Computed values

SOGGA run on Fe2Pt3Ni3 [Pmmm], neutral Pt-on-Fe antisite, 32-atom cell, from the pure elements (remark: doubtful: it includes the strain energy of another functional's geometry) finished: formation energy = 0.27 eV